Calculated properties

native-oxide model for ruthenium consisting of a disordered RuO2 layer on Ru(0001) with 3.8 OH per square nanometre, reaction O-H* + hexyne → O-(hexyne·H)* (hexyne = 3-hexyne), slab cell with a surface area of 1.57 nm² | RPBE//r2SCAN+rVV10 (remark: not checked against measurements; a structure isn't fully relaxed; its electronic state is in doubt; one patch of a glass that a learned potential made; other bonds change too) | reaction energy (from the separated reactants to the adsorbed products) -0.55 eV
α-cristobalite SiO2(101) with 4.9 single silanols per nm², reaction O-H* + Ru(tmm)(CO)3 → O-Ru(CO)3(tmm·H)* (Ru(tmm)(CO)3 = tricarbonyl(trimethylenemethane)ruthenium), 1.63 nm² cell | rev-vdW-DF2//r2SCAN+rVV10 (remark: not checked against measurements) | reaction energy (from the separated reactants to the adsorbed products) -0.52 eV
bare cubic TaN(100), distorted, reaction Ru(EtCp)2 → Ru(EtCp)* + EtCp* (Ru(EtCp)2 = bis(ethylcyclopentadienyl)ruthenium), slab cell with a surface area of 1.54 nm² | r2SCAN+rVV10 (remark: not checked against measurements; a structure isn't fully relaxed; the ideal slab's distortion is peculiar to this cell) | reaction energy (from the separated reactants to the adsorbed products, with the surface annealed) -2.62 eV
unpassivated (010)-oriented NiSi (Pnma axes, with b the smallest lattice constant), reaction MoCl5 → MoCl4* + Cl* at a full inhibitor layer of butanethiol (bound by BuSH → C4H9S* + H*; 4.4 per nm²), less one molecule per cell,, slab cell with a surface area of 1.13 nm² | rev-vdW-DF2//r2SCAN+rVV10 (remark: not checked against measurements; the reference layer relaxed to a lower form; the slab has a lower form) | reaction energy (from the separated reactants to the adsorbed products) -1.42 eV